Calculations on MgZn2O3 (I-4m2) (-2.4% biaxial strain in the (001) plane) with SevenNet-l3i5 (machine-learned potential) yield a lowest optical phonon at the zone centre (negative if imaginary) of 111.4 cm⁻¹.